Computed values

Nb4CN3 (space group Pmn21) by r2SCAN meta-GGA -> electronic density of states near the Fermi level (within about 0.4 eV) 0.300 states/eV per atom
ZrSiC2 (space group P3m1), +3% [1-100] uniaxial strain by DFT (PBE) -> wavenumber of the lowest-lying optical phonon at the Brillouin zone centre (negative if imaginary) 40.64 1/cm
La2V2O9 (space group C2/m), P = 7.5 GPa by DFT (PBEsol) -> unit-cell parameter a 14.61 Å, lattice parameter b 3.676 Å, c 6.214 Å, ρ_calc 5.394 g/cm3, average nearest-neighbor distance 1.896 Å, minimum distance from La to its nearest neighbors 2.250 Å
KMgSb (space group P4/nmm), biaxially strained by -3% in the (001) plane by PW91 (remark: doubtful: the result may have an error that comes from the set-up or the analysis) -> average electron effective mass 0.32 mₑ
InGaP2 (space group P3m1) by PET-OMat-S+D3(BJ) (machine-learned potential) -> C44 31.61 GPa, Voigt-Reuss-Hill Poisson ratio ν_VRH 0.277, hardness (Vickers, empirical estimate) 5.599 GPa, polycrystalline longitudinal elastic wave velocity v_l 5.178 km s⁻¹, transverse sound velocity v_t of the polycrystalline aggregate 2.878 km s⁻¹, Debye temperature from elastic constants 336.2 K
CdHgSTe (space group P3m1), uniaxial strain ∥ [0001]: +1%, transverse dimensions constant by Stillinger-Weber (force field) -> wavenumber of the lowest-lying optical phonon at the Brillouin zone centre (negative if imaginary) 55.58 1/cm
In4AlAsSb4 (space group P4mm) by PET-OMAD-S (machine-learned potential) -> volume per atom 26.4 Å³/atom
TiCo2Mn (space group Fm-3m) by DFT (PBE) -> total magnetic moment per atom 1.24 μ_B/atom
K2CaH2I2 (space group P4/mmm) by MS2 (remark: doubtful: it includes the strain energy of another functional's geometry) -> formation energy per atom -1.09 eV atom⁻¹
GaAl3PAs3 (space group Cm), -0.8% uniaxial strain along [010] by DFT (PBE) (remark: doubtful) -> average electron effective mass 0.26 mₑ
Ta2O5 (space group Pmmn), P = 12 GPa by HSE06@PBE -> theoretical energy band gap 4.04 eV; vs measured: Ta2O5 (phase not stated) at ambient pressure: band gap = 3.9 eV
CsBiO3 (space group Pm-3m), -1.6% [001] uniaxial strain by revPBE+D3(BJ) (remark: doubtful) -> electronic density of states near the Fermi level (within about 0.2 eV) 0.560 states/eV per atom
YSc2N3 (space group P-3m1), biaxially strained by +1% in the (0001) plane by DFT (PBEsol) -> strain along the (0001) plane normal -0.478 %
Ta3Nb5N8 (space group P3m1), biaxially strained by +3% in the (0001) plane by PET-OMat-S (machine-learned potential) -> ΔE vs. the undeformed cell 41.51 meV/atom, ⟨σ_∥⟩ (tension positive) 18.79 GPa
WSe3 (space group P-421m) by DFT (PBE) -> ρ_calc 4.009 g/cm3, average nearest-neighbor distance 2.311 Å, unit-cell parameter a 13.23 Å, c 3.979 Å, first-shell ⟨d⟩ at the Se site 2.862 Å
Al4SbAs3 (space group P3m1) by DFT-LDA -> C13 33.05 GPa, C33 144.4 GPa, C44 30.80 GPa, Voigt-Reuss-Hill Poisson ratio ν_VRH 0.265, hardness (Vickers, empirical estimate) 5.769 GPa, polycrystalline longitudinal elastic wave velocity v_l 5.484 km s⁻¹
InGaZnO4 (space group R3m) by DFT (PBE) (remark: doubtful) -> hole eff. mass (directional harmonic avg.) 0.989 mₑ
CdHgSe2 (space group P-4m2), +1% biaxial strain in the (001) plane by DFT (PBEsol) -> unit-cell parameter a 4.376 Å, c 6.007 Å, ρ_calc 6.799 g/cm3, average nearest-neighbor distance 2.649 Å, minimum distance from Cd to its nearest neighbors 2.644 Å, d_max from Cd to its first coordination shell 2.644 Å
Mg2CdZnS4 (space group P4/mmm) by SevenNet-l3i5 (machine-learned potential) (remark: without LO-TO splitting) -> highest Γ-point phonon frequency 262 1/cm
WRuIr2 (space group Pmm2), uniaxial strain ∥ [001]: +2%, transverse dimensions constant by DFT (PBE) -> electronic density of states near the Fermi level (within about 0.2 eV) 0.607 states/eV per atom, mean Fermi speed 4.847 10⁵ m/s, ΔE vs. the undeformed cell 10.21 meV/atom, longitudinal stress in uniaxial tension (+) or compression (−) 11.02 GPa
Cs2Se (space group P63/mmc), constrained to the Cs2S lattice by HSE06@PBE -> theoretical minimum direct energy gap 3.157 eV
RbAlO2 (space group Fd-3m) by GLLB-SC (remark: doubtful) -> hole eff. mass (directional harmonic avg.) 1.595 mₑ
NbSnTe4 (space group P3m1), biaxially strained by +1.5% in the (0001) plane by rVV10 -> theoretical energy band gap 0.00 eV
SrAlGa (space group P-6m2) by DFT (PBEsol) -> electronic density of states near the Fermi level (within about 0.2 eV) 0.533 states/eV per atom, mean Fermi speed 4.755 10⁵ m/s